Simulation summary

Formula  System  Theory  Mean length of its Al–F bonds with the surface prior to the kick [angstrom]  Mean Al-Al anchoring bond length, pre-kick [angstrom]  net atomic charge from Bader analysis of the Al atom about to be kicked [e]  Mean Bader charge ⟨q_Al⟩ of its bonding partners before the recoil [e]  Mean Bader charge ⟨q_F⟩ of its bonding partners before the recoil [e]
F/Al(100) at a coverage of 12.6 atoms/nm²  recoil ejection of Al from the surface, kick along the outward normal to the Al atom, which has 6 Al-F and 2 Al-Al bonds to the surface and lies 1.16 Å below the highest atom, 1.27 nm² cell at 0 K  r2SCAN  1.82  2.82  2.56  2.56  -0.89